{"formula": "α-quartz O2Si", "sg": "P3221", "case": "phosphorus-nitrogen pair (P_Si–N_O), charge +1, spin 1/2, about C1 symmetry, nucleus: O with 2 Si at 1.60 to 1.62 Å, 2.7 Å from the atom with the most spin", "xc": "HSE06", "isotropic ¹⁷O hyperfine coupling a [MHz]": -1.46, "axial ¹⁷O hyperfine coupling b (A∥ = a + 2b) [MHz]": -2.61, "quadrupole coupling eQVzz/h of ¹⁷O [MHz]": -5.24, "field-gradient asymmetry η": 0.15, "net spin on the atom (in its Voronoi cell) [electrons]": 0.013, "net p spin on the atom (in its PAW sphere) [electrons]": 0.012}
{"formula": "m-HfO2", "case": "sulfur-on-oxygen substitution, charge +3, spin 1/2, on the O site with 3 Hf at a mean 2.08 Å, about C1 symmetry, nucleus: O with 1 S at 1.98 Å and 3 Hf at 2.12 to 2.20 Å, 1.98 Å from the atom with the most spin", "xc": "PBEsol on HSE06 geometries", "remark": "this charge is never the stable one", "isotropic ¹⁷O hyperfine coupling a [MHz]": -28.3, "axial ¹⁷O hyperfine coupling b (A∥ = a + 2b) [MHz]": -19.4, "quadrupole coupling eQVzz/h of ¹⁷O [MHz]": -4.34, "net spin on the atom (in its Voronoi cell) [electrons]": 0.126}
{"formula": "α-Al2O3", "sg": "R-3c", "case": "vacancy of O, charge -1, spin 1/2, about C1 symmetry, nucleus: O with 4 Al at 1.84 to 1.95 Å, 3.15 Å from the atom with the most spin", "xc": "HSE06", "remark": "this charge is never the stable one", "isotropic ¹⁷O hyperfine coupling a [MHz]": -25.3, "axial ¹⁷O hyperfine coupling b (A∥ = a + 2b) [MHz]": -2.25, "quadrupole coupling eQVzz/h of ¹⁷O [MHz]": 1.79, "field-gradient asymmetry η": 0.80, "net spin on the atom (in its Voronoi cell) [electrons]": 0.022, "net s spin on the atom (in its PAW sphere) [electrons]": 0.003}